First-principles data

compound & case & theory & remark & result \\
\hline
neutral Cl atom interacting with a neutral Co atom in vacuum & energies in the center-of-mass system, classical scattering by the repulsive branch of the lowest state identified & scalar-relativistic r²SCAN & not checked against measurements & MTCS at 100 eV 2.92 Å²; MTCS at 300 eV 1.77 Å²; MTCS at 1000 eV 0.934 Å²; MTCS at 3000 eV 0.441 Å² \\
neutral Al atom interacting with a neutral Tc atom in vacuum & energies in the center-of-mass system, classical scattering by the repulsive branch of the lowest state identified & scalar-relativistic LDA & not checked against measurements & MTCS at 100 eV 3.59 Å²; MTCS at 300 eV 2.16 Å²; MTCS at 1000 eV 1.06 Å²; MTCS at 3000 eV 0.505 Å² \\
neutral P atom interacting with a neutral S atom in vacuum & energies in the center-of-mass system, classical scattering by the repulsive branch of the lowest state identified & scalar-relativistic CCSD(T) & not checked against measurements & MTCS at 100 eV 3.13 Å²; MTCS at 300 eV 1.68 Å²; MTCS at 1000 eV 0.749 Å²; MTCS at 3000 eV 0.313 Å² \\
an isolated pair of neutral Fe and Ta atoms & lowest electronic state found, classical scattering by the repulsive part of the potential, by centre-of-mass energy & scalar-relativistic CCSD(T) & not checked against measurements; less sure, as one determinant describes the pair poorly & MTCS at 100 eV 3.79 Å²; MTCS at 300 eV 2.55 Å² \\
neutral Mn atom interacting with a neutral Mo atom in vacuum & energies in the center-of-mass system, classical scattering by the repulsive branch of the lowest state identified & scalar-relativistic CCSD(T) & not checked against measurements; less sure, as one determinant describes the pair poorly & MTCS at 100 eV 3.51 Å²; MTCS at 300 eV 2.31 Å²; MTCS at 1000 eV 1.35 Å²; MTCS at 3000 eV 0.705 Å² \\
neutral Co atom interacting with a neutral Mo atom in vacuum & energies in the center-of-mass system, classical scattering by the repulsive branch of the lowest state identified & scalar-relativistic LDA & not checked against measurements & MTCS at 100 eV 3.54 Å²; MTCS at 300 eV 2.33 Å²; MTCS at 1000 eV 1.35 Å²; MTCS at 3000 eV 0.724 Å² \\
an isolated pair of neutral Rb and Tl atoms & lowest electronic state found, classical scattering by the repulsive part of the potential, by centre-of-mass energy & scalar-relativistic PBE0 & not checked against measurements & MTCS at 100 eV 5.57 Å²; MTCS at 300 eV 3.50 Å²; MTCS at 1000 eV 1.99 Å²; MTCS at 3000 eV 1.09 Å² \\
an isolated pair of neutral Cs and Lu atoms & lowest electronic state found, classical scattering by the repulsive part of the potential, by centre-of-mass energy & scalar-relativistic ωB97M-V & not checked against measurements & MTCS at 100 eV 6.00 Å²; MTCS at 300 eV 3.74 Å²; MTCS at 1000 eV 2.09 Å²; MTCS at 3000 eV 1.18 Å² \\
an isolated pair of neutral Be and Ar atoms & lowest electronic state found, classical scattering by the repulsive part of the potential, by centre-of-mass energy & scalar-relativistic Hartree-Fock & not checked against measurements & MTCS at 100 eV 2.00 Å²; MTCS at 300 eV 0.902 Å²; MTCS at 1000 eV 0.342 Å²; MTCS at 3000 eV 0.118 Å² \\
neutral Li atom interacting with a neutral Tl atom in vacuum & energies in the center-of-mass system, classical scattering by the repulsive branch of the lowest state identified & scalar-relativistic CCSD(T) & not checked against measurements & MTCS at 100 eV 2.43 Å²; MTCS at 300 eV 1.28 Å²; MTCS at 1000 eV 0.564 Å² \\
neutral Pt atom interacting with a neutral Pb atom in vacuum & energies in the center-of-mass system, classical scattering by the repulsive branch of the lowest state identified & scalar-relativistic LDA & not checked against measurements & MTCS at 100 eV 6.03 Å²; MTCS at 300 eV 4.06 Å²; MTCS at 1000 eV 2.40 Å²; MTCS at 3000 eV 1.39 Å² \\
neutral Ba atom interacting with a neutral Hg atom in vacuum & energies in the center-of-mass system, classical scattering by the repulsive branch of the lowest state identified & scalar-relativistic ωB97M-V & not checked against measurements & MTCS at 100 eV 6.09 Å²; MTCS at 300 eV 3.97 Å²; MTCS at 1000 eV 2.33 Å²; MTCS at 3000 eV 1.31 Å² \\